Computed values

Compound; Theory; Shortest bond from adsorbate Ir to surface Ir [Å]; Shortest bond from adsorbate C to surface Ir [Å]; Longest Ir-C bond length within the adsorbate [Å]; Longest C-C bond length within the adsorbate [Å]; C-O bond length within the adsorbate [Å]
Ir(CH2CHCH2)(CO) adsorbed on Ir(111); rev-vdW-DF2; 2.51; 1.97; 2.17; 1.43; 1.18